Computed values

When Ba$_3$SrNb$_2$O$_9$ (space group No. 164) is calculated with SevenNet-0 (machine-learned potential), the enthalpy of formation is -2.88 eV/atom.
We ran DFT (r2SCAN) on HfZrMoCu (space group F-43m) and found that its enthalpy of formation is -0.08 eV/atom.
When Ba$_4$GeP (space group No. 123) is calculated with SCAN (remark: doubtful: it includes the strain energy of another functional's geometry), the enthalpy of formation is -0.78 eV/atom.
When CdSnS2 (space group P63mc) is calculated with DFT (LDA), the enthalpy of formation is -0.51 eV/atom.
When LaLuSe$_3$ (space group No. 62) is calculated with DFT-PBEsol, the enthalpy of formation is -1.92 eV/atom.
We ran PET-MAD-S 1.6 (machine-learned potential) on Mo$_6$GeSi (space group No. 200) and found that its enthalpy of formation is -0.23 eV/atom.
We ran mBEEF on Ga3Al2P3Sb2 (space group Imm2) (remark: doubtful: it includes the strain energy of another functional's geometry) and found that its enthalpy of formation is -0.40 eV/atom.
We ran optPBE-vdW on LaCuPb (space group No. 186) and found that its enthalpy of formation is -0.46 eV/atom.
We ran MACE-MPA-0+D3(BJ) (machine-learned potential) on Cs$_4$ZnAs$_2$ (space group No. 166) and found that its enthalpy of formation is -0.40 eV/atom.
When Li$_3$ClI$_2$ (space group No. 44) is calculated with WC, the enthalpy of formation is -1.69 eV/atom.
We ran r²SCAN-L on BaIrRhC2 (space group I-4m2) and found that its enthalpy of formation is 0.03 eV/atom.
We ran DFT-PBEsol on Ag2HgZrSTe3 (space group Cm) and found that its enthalpy of formation is -0.31 eV/atom.